Simulation summary

## CsErZnSe3 (Cmcm), Zr-for-Er substitution, in the growth that favours it most
r²SCAN+rVV10 with HSE06 band edges results
defect formation enthalpy with the Fermi energy at midgap: 0.09 eV

## Ba2MgAs2 (Cmc21), As self-interstitial, in the growth that favours it most
r²SCAN+rVV10 with HSE06 band edges results
defect formation enthalpy with the Fermi energy at midgap: 1.61 eV

## NiAs-type BaO, vacant O site, in the growth that favours it most
r²SCAN with HSE06 band edges results
remark: further charges may be stable
defect formation enthalpy with the Fermi energy at midgap: -0.90 eV

## CuAu-ordered Ga2AsP (P-4m2), interstitial As, in the growth that favours it most
r²SCAN with HSE06 band edges results
defect formation enthalpy with the Fermi energy at midgap: 3.80 eV

## perovskite CaSnO3, Sn self-interstitial, in the growth that favours it most
r²SCAN with HSE06 band edges results
remark: further charges may be stable
defect formation enthalpy with the Fermi energy at midgap: 3.71 eV

## Sr2P6O17 (P21), vacant Sr site, site 2a at 0.19 0 0.38, in the growth that favours it most
r²SCAN with HSE06 band edges results
defect formation enthalpy with the Fermi energy at midgap: 0.15 eV

## HgCdTeSe (R3m), V on Cd's site, in the growth that favours it most
r²SCAN+rVV10 with HSE06 band edges results
remark: further charges may be stable
defect formation enthalpy with the Fermi energy at midgap: 1.11 eV

## Zn2TeSe (Cm), Zn vacancy, site 2a at 0 0 0, in the growth that favours it most
r²SCAN+rVV10 with HSE06 band edges results
remark: further charges may be stable
defect formation enthalpy with the Fermi energy at midgap: 0.74 eV

## beta-KBH4, Li interstitial defect, in equilibrium with the phases into which the crystal would decompose
r²SCAN with HSE06 band edges results
remark: further charges may be stable
defect formation enthalpy with the Fermi energy at midgap: -0.35 eV

## BN (F-43m), vacant N site, in the growth that favours it most
r²SCAN with HSE06 band edges results
remark: further charges may be stable
defect formation enthalpy with the Fermi energy at midgap: 3.65 eV

## In4Sn3O12 (P1), vacant Sn site, site 1a at 0.26 0.08 0.54, in the growth that favours it most
r²SCAN with HSE06 band edges results
remark: further charges may be stable
defect formation enthalpy with the Fermi energy at midgap: 5.87 eV

## ZnIn2Te3Se (P1), antisite Te on the Se sublattice, in the growth that favours it most
r²SCAN+rVV10 with HSE06 band edges results
defect formation enthalpy with the Fermi energy at midgap: -0.02 eV

## NdEr3S6 (P21/m), Tb-for-Nd substitution, in the growth that favours it most
r²SCAN with HSE06 band edges results
defect formation enthalpy with the Fermi energy at midgap: 0.05 eV

## C10H14Cl2N4O7P2 (C2/c), vacant C site, site 8f at 0.12 0.17 0.4, in equilibrium with the phases into which the crystal would decompose
r²SCAN+rVV10 with HSE06 band edges results
remark: further charges may be stable
defect formation enthalpy with the Fermi energy at midgap: 1.86 eV

## BeGeN2 (I-42d), vacant Be site, in equilibrium with the phases into which the crystal would decompose
r²SCAN with HSE06 band edges results
defect formation enthalpy with the Fermi energy at midgap: 4.79 eV

## Sr5P8 (C2/m), C-for-P substitution, site 4i at 0.29 0 0.74, in the growth that favours it most
r²SCAN+rVV10 with HSE06 band edges results
defect formation enthalpy with the Fermi energy at midgap: 3.05 eV